Computed values

r2SCAN+D4 run on Sm₂(SeO₃)₃ (P-1) finished: bulk elastic modulus = 45 GPa
DFT (r2SCAN) run on Ti₅Ni₂Zn₄ (I4/mmm) finished: bulk elastic modulus = 125 GPa
r2SCAN+rVV10 run on AgCdGaTe₃ (C222₁) finished: shear modulus G = 16 GPa, Young's modulus E = 43 GPa
DFT (r2SCAN) run on YPd₅Se (P4/mmm) finished: theoretical band gap E_g = 0.00 eV
r2SCAN+rVV10 run on YCuTe2 (P3m1) finished: atomic volume = 27.8 A^3/atom
DFT (r2SCAN) run on Li₃AsO₄ (Pmn2₁) finished: r2SCAN electronic dielectric constant = 2.66
r2SCAN+rVV10 run on BaSc₂Te₄ (Pnma) finished: E_f = -1.66 eV/atom
DFT (r2SCAN) run on Sb₅Se₈ (F-43m), (331) surface plane (remark: perhaps lowered by a distortion) finished: E_surf = 0.11 J/m2
DFT (r2SCAN) run on HfPt2Zn (Pmmn) finished: E_f = -0.99 eV/atom
rev-vdW-DF2 run on YZnC (Cmcm) finished: E_f = -0.19 eV/atom
r2SCAN+rVV10 run on Ag2Au3 (P4/m) finished: shear modulus G = 31 GPa, Young's modulus E = 86 GPa
DFT (r2SCAN) run on InVO₄ (Cmcm) finished: electron polaron level depth (E_CBM − ε_pol) = 1.41 eV, self-trapping energy E_ST for electrons = 0.50 eV, electron self-trapping energy at a metal or metalloid site = 0.50 eV
r2SCAN+U run on Sr₁₆OsV₇O₃₂ (Pmmm) (remark: the magnetic order is undecided) finished: total magnetic moment per atom = 0.02 μ_B/atom
r2SCAN+rVV10 run on La₂SnO (Cmcm) finished: E_f = -2.09 eV/atom
DFT (r2SCAN) run on Sc₆OsO₁₂ (R-3) finished: largest atomic magnetic moment = 0.87 μ_B, saturation magnetic polarisation J_s = 0.00 T
DFT (r2SCAN) run on TcBe16Sn8Ge7As32 (P-4) finished: atomic volume = 21.0 A^3/atom
the study of doping limits (r2SCAN, against HSE06's band edges) run on rock-salt SrO (Fm-3m) finished: E_C − E_F at the n-type doping limit = -0.35 eV, p-type dopability limit above the valence band edge = 0.19 eV
DFT (r2SCAN) run on Ca5Ga6O14 (Cmc21) finished: total magnetic moment per atom = 0.00 μ_B/atom
DFT (r2SCAN) run on Pd₅B (P2₁/c), interstitial C finished: C–host binding energy for a single guest atom = -1.65 eV, lattice volume expansion due to a single carbon interstitial = 8.2 Å^3, net spin moment change of the simulation cell after inserting one carbon atom = 0.00 μ_B
r2SCANh run on Hg₁₂Cd₁₁CrO₂₄ (C2/m) (remark: the magnetic order is undecided) finished: total magnetic moment per atom = 0.06 μ_B/atom
hybrid DFT (HSE06) run on BaNd₂NiO₅ (Immm) (remark: 4f levels left out) finished: theoretical band gap E_g = 3.49 eV
r2SCAN+rVV10 run on Ag₈Cu₈Zn₈Sn₇ReSe₃₂ (I-4) finished: bulk elastic modulus = 63 GPa
DFT (r2SCAN) run on LaAlSi (I41md), (105) surface finished: E_surf = 1.17 J/m2
hybrid DFT (HSE06) run on Ca₂SnO₄ (Pbam) finished: theoretical minimum direct band gap = 4.61 eV, theoretical E_g^SOC = 4.55 eV, D_calc = 4.79 g/cc, energy relative to competing phases = -24 meV/atom; vs lab value: band gap 5.05 eV